Simulation summary

crystal, system, functional, remark, result
reaction step from Al(CH3)3* and MoCl4* to Al(CH3)3Cl* and MoCl3* on the Mo(110) facet, -, optB88-vdW//rev-vdW-DF2, this method puts whole depositions too far uphill; a pose with a barely broken bond is lower, reaction energy with each species adsorbed separately 1.27 eV
"SiO2 (amorphous, 4.1 surface F per nm²)", "reaction Mo(CO)6 → Mo(CO)5* + CO, 1.45 nm² cell", rev-vdW-DF2//r²SCAN+rVV10, not checked against measurements; one patch of a glass that a learned potential made; the slab has a lower form, "reaction energy before product desorption, relative to the separated reactants 1.02 eV; ΔEr for non-interacting reactants going to non-interacting products 1.12 eV; E_des of the gaseous product 0.10 eV"
amorphous Al2O3 with 7.2 OH/nm², "reaction [C6H4N3]* + MoO2Cl2 → Cl* + [C6H4N3]MoO2Cl at a full inhibitor layer of benzotriazole (bound by benzotriazole + OH* → C6H4N3* + H2O; 3.6 per nm²), 1.11 nm² cell", rev-vdW-DF2//r²SCAN+rVV10, not checked against measurements; one patch of a glass that a learned potential made; the slab has a lower form, "reaction energy before product desorption, relative to the separated reactants 0.04 eV; ΔEr for non-interacting reactants going to non-interacting products 0.82 eV"
the reaction CH2CHCHCH* → CH2CHCHC* + H* on Rh(111), -, optB88-vdW//rev-vdW-DF2, not checked against measurements, reaction energy with each species adsorbed separately -0.09 eV